Calculated properties

formula & space group & theory & result \\
\hline
RuLa3Ba & Pmmm, orthorhombic & r2SCAN & electronic DOS at the Fermi energy 1.18 per eV per atom \\
B2AsP & P-4m2, tetragonal & r2SCAN & per-atom electron population of the occupied B(2p) states 2.7; per-atom electron population of the occupied As(4s) states 1.3; VBM-referenced center of mass of the occupied As 4s partial DOS -12.32 eV; per-atom electron population of the occupied As(4p) states 3.1; VBM-referenced center of mass of the occupied As 4p partial DOS -4.82 eV; per-atom electron population of the occupied P(3p) states 3.2 \\
Cs2CrSe2S & C2/c & r2SCAN+rVV10 & me* (2° from c*) 1.1 m_e; conduction-band effective mass along b 4.6 m_e; electron effective mass me* at 2° from a 18 m_e \\
Cu4Dy4K2Se9 & C2/m, monoclinic & r2SCAN shifted to the HSE06 gap & n(0) 2.61; ε∞ 6.81; refractive index at 589 nm 2.89; optical birefringence (λ → ∞) 0.125; birefringence value (Δn) at λ = 589 nm 0.189; photon energy hν at the 1 per micron onset of direct absorption 2.59 eV \\
Zn4CsAs3 & P4/mmm, tetragonal & r2SCAN & band-gap shift per unit pressure 22.4 meV/GPa; calculated band gap volume deformation potential -0.83 eV; calculated direct-gap volume deformation potential aV -0.83 eV; bulk modulus B 37.1 GPa \\
In3TlY4 & P4/mmm, tetragonal & r2SCAN & R(450 nm) 63 %; R(550 nm) 61 %; R(633 nm) 61 %; R(650 nm) 61 % \\
Ca4GeSb & P4/mmm & r2SCAN & R(450 nm) 33 %; R(550 nm) 31 %; R(633 nm) 27 %; R(650 nm) 26 % \\
Pt2CoFe2 & C2/m, monoclinic & r2SCAN & on-site magnetic moment m_Fe 3.22 μ_B; on-site magnetic moment m_Co 2.01 μ_B; on-site magnetic moment m_Pt 0.37 μ_B \\
CrPtGeO6 & P4_2nm, tetragonal & r2SCAN & average Pt Bader charge 1.78 e; average Cr Bader charge 2.07 e; average Ge Bader charge 2.57 e; average O Bader charge -1.07 e \\
Ru2SrLi2O7 & I4/mmm, tetragonal & HSE06 & calculated lowest direct bandgap 1.92 eV \\
KNaS2 & P-62m & r2SCAN+rVV10 & absolute value of eQV_zz/h at the sodium nucleus 0.370 MHz; position of the highest-frequency peak in the sodium NQR spectrum 0.205 MHz \\
C18H20N4O8 & P-1, triclinic & r2SCAN+rVV10 & average volume per atom 9.0 Å³/atom \\
LuSrLiS3 & C2/m, monoclinic & r2SCAN + spin-orbit coupling & valence-band spin splitting 0.00 meV; VB spin-splitting coefficient α 0.00 eV Å; spin-orbit-induced spin splitting in the conduction band 0.00 meV; spin-splitting parameter α of the conduction band 0.00 eV Å \\
Bi2Ni4Zr3Sb2 & I-42m, tetragonal & r2SCAN & K/G 1.74; longitudinal acoustic velocity 4.78 km s⁻¹; transverse acoustic velocity 2.72 km s⁻¹; average acoustic velocity 3.03 km s⁻¹; T_Debye 328 K; theoretical minimum κL 0.75 W/(m K) \\
Zn6Nb2Sc & P6/mmm, hexagonal & r2SCAN & 11 component of the elastic stiffness tensor in Voigt notation 243 GPa; 12 component of the elastic stiffness tensor in Voigt notation 68.3 GPa; 13 component of the elastic stiffness tensor in Voigt notation 73.4 GPa; 33 component of the elastic stiffness tensor in Voigt notation 212 GPa; 44 component of the elastic stiffness tensor in Voigt notation 83.8 GPa \\
Ta2ZnO6 & Imm2, orthorhombic & r2SCAN & per-atom electron population of the occupied Zn(3d) states 9.9; VBM-referenced center of mass of the occupied Zn 3d partial DOS -4.61 eV; per-atom electron population of the occupied Ta(5d) states 2.3; VBM-referenced center of mass of the occupied Ta 5d partial DOS -3.93 eV; per-atom electron population of the occupied O(2p) states 5.0; VBM-referenced center of mass of the occupied O 2p partial DOS -2.59 eV \\
Rb3CsP2O7 & C2/m, monoclinic & r2SCAN shifted to the HSE06 gap & n(0) 1.58; ε∞ 2.51; refractive index at 589 nm 1.60; optical birefringence (λ → ∞) 0.005; birefringence value (Δn) at λ = 589 nm 0.005; reciprocal dispersive power 73 \\
Bi3Ca5F & I4/mcm, tetragonal & r2SCAN+rVV10 & mean Bader atomic volume of calcium 15.6 Å³; mean Bader atomic volume of bismuth 54.7 Å³; mean Bader atomic volume of fluorine 15.8 Å³ \\
GaSeBr & Pmn2_1, orthorhombic & r2SCAN+rVV10 shifted to the HSE06 gap & photon energy hν at the 1 per micron onset of direct absorption 3.34 eV; calculated blueshift of the absorption onset from the bandgap 0.08 eV; photon energy hν at the 10 per micron onset of direct absorption 3.90 eV; direct optical absorption coefficient α at λ = 589 nm 0.00 per μm; η_max of an ideal 0.5 μm thick solar cell (direct transitions only) 2.0 % \\
TiZrSbP & P-6m2, hexagonal & r2SCAN & mean Bader atomic volume of zirconium 14.5 Å³; mean Bader atomic volume of titanium 10.7 Å³; mean Bader atomic volume of antimony 30.2 Å³; mean Bader atomic volume of phosphorus 23.2 Å³ \\
ReNCl4 & I4 & r2SCAN+rVV10 & per-atom electron population of the occupied Re(5d) states 4.5; VBM-referenced center of mass of the occupied Re 5d partial DOS -3.94 eV; per-atom electron population of the occupied N(2p) states 3.5; VBM-referenced center of mass of the occupied N 2p partial DOS -2.88 eV; per-atom electron population of the occupied Cl(3p) states 5.2; VBM-referenced center of mass of the occupied Cl 3p partial DOS -1.71 eV \\
AgRu2La5 & I4/mcm, tetragonal & r2SCAN & CIELAB lightness 82; CIELAB red-green coordinate a* 0.00; b* 3; chroma (C*ab) 3 \\
Fr2GeS3 & C2/m, monoclinic & r2SCAN+rVV10 & mean Bader atomic volume of francium 43.6 Å³; mean Bader atomic volume of germanium 13.4 Å³; mean Bader atomic volume of sulfur 35.9 Å³ \\
NbWIr2 & P4/mmm & r2SCAN & Im ε_inter at ħω = 3 eV 24; Im ε_inter at ħω = 5 eV 15 \\